{"formula": "orthorhombic In3NAs2(100) slab", "sg": "Imm2, no. 44", "case": "4.0-Å-thick slab", "xc": "WC", "computed band gap [eV]": 1.66}
{"formula": "cubic RuMoV2", "sg": "Fm-3m, no. 225", "case": "Mo_Ru^× defect, 32-atom cell, μi = μi(pure element)", "xc": "PET-MAD-S 1.6 (machine-learned potential)", "formation energy [eV]": 0.40}
{"formula": "rhombohedral ordered InSe0.5S0.5", "sg": "R3m, no. 160", "xc": "DFT (LDA)", "electron effective mass [electron masses]": 0.07}
{"formula": "ordered Hf0.5Zr0.5S2", "case": "2D slab", "xc": "DFT (r2SCAN)", "ionization energy [eV]": 6.76}